According to HSE06 with spin–orbit coupling, mobile electrons in Ag5O4PTe (space group P4/nmm, tetragonal) has a Seebeck coefficient at 300 K (doping 1e+18 per cm³) of -343 μV/K, a Seebeck coefficient at 300 K (doping 1e+19 per cm³) of -161 μV/K and a Seebeck coefficient at 300 K (doping 1e+20 per cm³) of -49 μV/K.
At the r2SCAN with spin–orbit coupling level, mobile electrons in hexagonal Br3CdCs shows a Seebeck coefficient at 300 K (doping 1e+18 per cm³) of -360 μV/K, a Seebeck coefficient at 300 K (doping 1e+19 per cm³) of -175 μV/K, a Seebeck coefficient at 300 K (doping 1e+20 per cm³) of -48 μV/K and a Seebeck coefficient at 300 K (doping 1e+21 per cm³) of -34 μV/K.